crystal  functional  potential at the clearing threshold [eV]  mean surface stress ⟨f⟩ [N/m]  distance from a phase boundary [eV]
(001) surface of Sn-containing Si at −2% strain and a relative I chemical potential of 0 eV  Ours   (LDA)  -1.14  -0.0607  1.1